Q: What does r2SCAN+rVV10 on rescaled rev-vdW-DF2 geometries give for the Hf_Mo defect 2.4 Å beneath the Si-terminated (110) surface of Mo₃Si (remark: the same calculation in rev-vdW-DF2 missed its lab check on pure metals)?
A: The Hf-for-Mo substitution energy vs. solid hafnium and molybdenum is 0.06 eV and the segregation energy relative to the equivalent site 4.1 Å below the surface (negative if this site is favored) is 0.22 eV.

Q: What does LAK on r2SCAN geometries give for an In atom (neighbours O at 2.04, 2.19, 2.20 and 2.26 Å; nearest metal Ga at 3.02 Å; 2.04 Å from the defect) at an O vacancy (charge +1; the missing O was bonded to 2 In and 1 Ga; nearest metals Ga at 1.8 Å, In at 2.0 Å, In at 2.9 Å, In at 3.3 Å and Zn at 3.3 Å) in In-Ga-Zn oxide (amorphous, 3:1:1 metal atomic ratio) (remark: not checked against measurements; a learned potential made the glass; the isotropic part lacks core polarization; this form is never the stable one in HSE06)?
A: The A_iso(¹¹⁵In) is 1971 MHz, the smallest-magnitude eigenvalue of the In-115 hyperfine matrix is 1914 MHz, the A_mid(¹¹⁵In) (hyperfine principal value of intermediate magnitude) is 1916 MHz and the ¹¹⁵In hyperfine interaction along the principal axis of strongest coupling is 2083 MHz.

Q: What does transition-state theory on optB88-vdW//r2SCAN+rVV10 give for the reaction [CH3O3S]* + HfCp(NMe2)3 → NMe2* + [CH3O3S]Hf(C5H5)(NMe2)2 (HfCp(NMe2)3 = (cyclopentadienyl)tris(dimethylamido)hafnium) at a full inhibitor layer of methanesulfonic acid (bound by MeSO3H + NH2* → CH3SO3* + NH3; 3.4 per nm²) on amorphous Si3N4 with 4.3 NH2 and 4.3 NH per nm² (1.16 nm² cell, gas at 10 Pa) (remark: not checked against measurements; from a constrained structure, not a true saddle; its edge-sharing tetrahedra may be unusually reactive; one patch of a glass that a learned potential made; the final products' energy is unknown; the slab has a lower form; with estimated vibrations)?
A: The log10(net TOF / s⁻¹) at 150 °C, without competing reactions is -43.2, the log10(net TOF / s⁻¹) at 250 °C, without competing reactions is -35.8 and the log10(net TOF / s⁻¹) at 350 °C, without competing reactions is -30.7.

Q: What does HISS give for Si_3≡Si• + H near the Al₂O₃/Si(001) interface (in the silicon, 0.9 Å away from interface 1 with Al₂O₃, top (001) face) (remark: one site in one model; a lower structure may be missing; the same calculation in HSE06 missed its lab check)?
A: The passivation reaction energy ΔEr (products minus reactants, H₂ molecules as the atom reservoir, EF at mid-gap of Si) is -0.98 eV.

Task: estimate the PBE0-D3(BJ)/SMD//B3LYP-D4 result for the aqueous cleavage of the Zn-O bond of Zn(OH)(H2O)2-OZn(OH)(H2O)2 (a cluster model of an oxide of In, Ga, Zn or Sn, such as IGZO or ITO) by HF with H3O⁺ (3 extra explicit H2O, [preassociated etchant] = 1 M, via initial coordination of the entering group to the metal) (remark: this method missed its lab check; includes the metal's uptake of water; the metal may hold too few waters; forms with a further bridge, which can be much lower, were left out).
Answer: complexation free energy at 25 °C (reactant complex minus separated reactants) -101.6 kJ mol⁻¹, ΔG‡(TS1) vs. separated reactants (Zn–F formation, 25 °C) -88.9 kJ mol⁻¹, G_rel of the intermediate after coordination of a new non-water ligand to the metal and before bond cleavage (25 °C, reference: separated reactants) -100.0 kJ mol⁻¹, ΔG of TS2 vs. separated reactants (Zn–O cleavage, 25 °C) -71.4 kJ mol⁻¹ and relative free energy of the product complex (PC) at 25 °C, with the sum of the isolated reactants set to zero -89.0 kJ mol⁻¹

Q: What does HSE06 on r2SCAN+rVV10 geometries give for tetragonal (P42/nmc) Hf0.5Zr0.5O2 with Cr on 6.25% of the cation sites and compensating vacancies on 1.56% of the O sites (stress-free, one quasi-random Hf15Zr15Cr2O63 cell) (remark: not checked against measurements; the tetragonal cell is distorted, and is tetragonal only on average)?
A: The top of the occupied states relative to that of the polar Pca2_1 phase, anion-aligned is 0.34 eV and the ΔE_CBM vs polar Pca21 phase (anion alignment) is -0.12 eV.

Task: estimate the RPBE//r2SCAN+rVV10 result for the removal of one surface atom as AlF3(g) on rearranged form of amorphous Al2O3 with F, after adsorbing 5.4 HF per nm² (1.11 nm² cell) (remark: not checked against measurements; a rebuilt layer, which a real surface needn't reach; an upper bound; one patch of a glass that a learned potential made).
Answer: removal energy at the easiest site found, with any ligands taken from the surface 1.93 eV

Task: estimate the ωB97X-D3(BJ) result for gaseous TiCl(OEt) (name: chloro(ethoxo)titanium).
Answer: Hirshfeld charge of the titanium atom 0.49 e, Hirshfeld charge of the chlorine atom -0.29 e, ethoxide ligand charge (Hirshfeld) -0.20 e, net Hirshfeld spin population at the Ti site 1.96, net Hirshfeld spin population at the Cl site 0.02 and Hirshfeld spin on the OEt group 0.02

Task: estimate the ωB97M-V//ωB97X-D3(BJ) result for gaseous InHMe2 (name: hydridodimethylindium).
Answer: ΔE for cation relaxation from the neutral equilibrium structure -0.99 eV

Q: What does HISS + transition-state theory with r2SCAN prefactors give for interstitial H in amorphous InGaZnO4 of low density (5.24 g/cm³) (168-atom sample no. 5) (remark: a learned potential made the glass; the activation energy is too high, to judge by measurements)?
A: The effective activation energy of defect diffusion, charge state +1, 100 to 400 °C is 1.34 eV and the log10 of the diffusion prefactor in cm²/s (charge +1, 100 to 400 °C) is -0.8.

Q: What does r2SCAN meta-GGA give for the pure edge threading dislocation with b = 1/3⟨11-20⟩ in InN (indium(III) nitride) (P6₃mc) (Burgers vector 1/3⟨11-20⟩, line along [0001], glide plane (1-100), core structure: 4 ring, dipole array with cores 20 Å apart) (remark: this method missed its lab check; the cell has little or no gap, so it may not be converged)?
A: The relative core energy ΔE_core (vs the r2SCAN ground-state core) is 0.014 eV/Å.

Q: What does RPBE on rescaled PBEsol geometries give for a freestanding 0.42 nm (110) film of Pt (platinum) (Fm3̄m) (3 monolayers) (remark: not checked against measurements)?
A: The E − E_bulk per atom at 0 K is 0.783 eV per atom and the excess energy per unit nominal surface area at 0 K is 1.67 J m⁻².